WC gives the (11-20) surface of AgAl (space group P-6m2) (4.4 Å film) (remark: doubtful: it includes the strain energy of another functional's geometry) a surface energy of 1.28 J/m2. LDA predicts that Zn2SeTe (11-20) (space group P3m1) (film thickness 4.1 Å) has a surface energy of 0.35 J/m2. SevenNet-l3i5 (machine-learned potential) predicts that a (100)-oriented surface of rhodium nickel arsenide (RhNiAs) (space group P4/nmm) (film thickness 8.9 Å) has a surface energy of 1.14 J/m2. SevenNet-l3i5 (machine-learned potential) gives a (11-20)-oriented surface of Mo-Ru compound MoRu (space group P-6m2) (film thickness 6.9 Å) a surface energy of 2.64 J/m2. PBE predicts that a (010)-oriented surface of Ti-Ta-Al compound TiTaAl4 (space group Amm2) (film thickness 3.9 Å) (remark: doubtful: it includes the strain energy of another functional's geometry) has a surface energy of 1.80 J/m2. PBE gives a (11-20)-oriented surface of bismuth antimonide (BiSb) (space group R3m) (film thickness 8.9 Å) (remark: doubtful: it includes the strain energy of another functional's geometry) a surface energy of 0.23 J/m2. PBE gives the (110) surface of Ta3MoCo2 (space group Fmm2) (6.4 Å film) a surface energy of 2.82 J/m2. PBE predicts that stannite Cu2CdGeSe4 (100) (film thickness 5.7 Å) (remark: doubtful: it includes the strain energy of another functional's geometry) has a surface energy of 0.66 J/m2. PET-OMat-S+D3(BJ) (machine-learned potential) gives the (100) surface of cotunnite-type CaH2 (space group Pnma) (11.8 Å film) a surface energy of 0.79 J/m2. PBEsol gives a (10-10)-oriented surface of scandium gold germanide (ScAuGe) (space group P63mc) (film thickness 14.9 Å) a surface energy of 1.65 J/m2. EAM (force field) predicts that a (001)-oriented surface of Pd-Au compound PdAu2 (space group I4/mmm) (film thickness 18.1 Å) has a surface energy of 1.11 J/m2. LDA predicts that Pt2GeSi (100) (space group Pmma) (film thickness 9.9 Å) (remark: doubtful: it includes the strain energy of another functional's geometry) has a surface energy of 1.07 J/m2.